Computed values

PBE predicts that the Pt2Si3(0001) surface (P63/mmc) (18.2 Å thick layer) has a workfunction of 4.32 eV.

PBE gives a (11-20)-cut slab of HgIn (around 7 Å in thickness) a workfunction of 4.06 eV.

r2SCAN gives the WC-type MoN(11-20) surface (5.7 Å thick layer) a workfunction of 4.46 eV. As measured, MoN (phase not stated) has a work function of 5.33 eV (capacitor top electrode material).

PBE gives a (0001)-cut slab of WSi2 (around 9 Å in thickness) a workfunction of 4.23 eV.